According to DFT-r2SCAN, tetragonal Fe2AuAl3 (space group P4/mmm) has a width of the hyperbolic frequency range of 0.00 eV and a mean interband ε″ (800–2500 nm) of 35. According to DFT-r2SCAN, monoclinic Ca2Cu7Zn3 (space group P2/m) has a width of the hyperbolic frequency range of 0.00 eV and a mean interband ε″ (800–2500 nm) of 30. At the DFT-r2SCAN level, orthorhombic Y2Zn5Ga (space group Cmcm) shows a width of the hyperbolic frequency range of 0.00 eV and a mean interband ε″ (800–2500 nm) of 43. According to DFT-r2SCAN, orthorhombic La2Pd6GaSi (space group Pmmn) has a width of the hyperbolic frequency range of 0.00 eV and a mean interband ε″ (800–2500 nm) of 38. At the DFT-r2SCAN level, orthorhombic Tm3Mg2Al2 (space group Cmmm) shows a width of the hyperbolic frequency range of 0.00 eV and a mean interband ε″ (800–2500 nm) of 35. According to DFT-r2SCAN, hexagonal Ca2RhIn3 (space group P63/mmc) has a width of the hyperbolic frequency range of 0.00 eV and a mean interband ε″ (800–2500 nm) of 28. At the DFT-r2SCAN level, Y2Cu4AuGa3 (space group P-4m2) shows a width of the hyperbolic frequency range of 0.00 eV and a mean interband ε″ (800–2500 nm) of 38. According to DFT-r2SCAN, tetragonal NiPt2Au (space group P4/mmm) has a width of the hyperbolic frequency range of 0.00 eV and a mean interband ε″ (800–2500 nm) of 48. At the DFT-r2SCAN level, orthorhombic Zr3PdO (space group Cmcm) shows a width of the hyperbolic frequency range of 0.00 eV and a mean interband ε″ (800–2500 nm) of 32. According to DFT-r2SCAN, trigonal ZnAlB (space group P3m1) has a width of the hyperbolic frequency range of 0.00 eV and a mean interband ε″ (800–2500 nm) of 66. According to DFT-r2SCAN, rhombohedral BaPdGaSn (space group R3m) has a width of the hyperbolic frequency range of 0.00 eV and a mean interband ε″ (800–2500 nm) of 19. At the DFT-r2SCAN level, rhombohedral Y3Cu2Zn7 (space group R-3m) shows a width of the hyperbolic frequency range of 0.00 eV and a mean interband ε″ (800–2500 nm) of 47. According to DFT-r2SCAN, monoclinic CaCu2In2 (space group C2/m) has a width of the hyperbolic frequency range of 0.00 eV and a mean interband ε″ (800–2500 nm) of 33. At the DFT-r2SCAN level, WRh6Pt (space group C2/m) shows a width of the hyperbolic frequency range of 0.00 eV and a mean interband ε″ (800–2500 nm) of 98. According to DFT-r2SCAN, La3CoAg (space group C2/m) has a width of the hyperbolic frequency range of 0.00 eV and a mean interband ε″ (800–2500 nm) of 47. At the DFT-r2SCAN level, orthorhombic CaNi5Sn3 (space group Cmcm) shows a width of the hyperbolic frequency range of 0.00 eV and a mean interband ε″ (800–2500 nm) of 36. At the DFT-r2SCAN level, rhombohedral YSc2S2 (space group R-3m) shows a width of the hyperbolic frequency range of 0.00 eV and a mean interband ε″ (800–2500 nm) of 32. At the r2SCAN+rVV10 level, Ag2SnBi (space group Pbcm) shows a width of the hyperbolic frequency range of 0.00 eV and a mean interband ε″ (800–2500 nm) of 63. At the DFT-r2SCAN level, Rh6AuIn5 (space group Cmmm) shows a width of the hyperbolic frequency range of 0.00 eV and a mean interband ε″ (800–2500 nm) of 27. According to DFT-r2SCAN, rhombohedral Mg2Rh3Sn2 (space group R3m) has a width of the hyperbolic frequency range of 0.00 eV and a mean interband ε″ (800–2500 nm) of 24. At the DFT-r2SCAN level, tetragonal Ca5PdAu4 (space group P4/mmm) shows a width of the hyperbolic frequency range of 0.00 eV and a mean interband ε″ (800–2500 nm) of 12. According to DFT-r2SCAN, orthorhombic Sc5Ir6Al (space group Immm) has a width of the hyperbolic frequency range of 0.00 eV and a mean interband ε″ (800–2500 nm) of 68. According to DFT-r2SCAN, hexagonal SrIr3Cu2 (space group P6/mmm) has a width of the hyperbolic frequency range of 0.00 eV and a mean interband ε″ (800–2500 nm) of 55. At the DFT-r2SCAN level, tetragonal ordered Hf0.8Ti0.2Rh (space group P4/mmm) shows a width of the hyperbolic frequency range of 0.00 eV and a mean interband ε″ (800–2500 nm) of 25.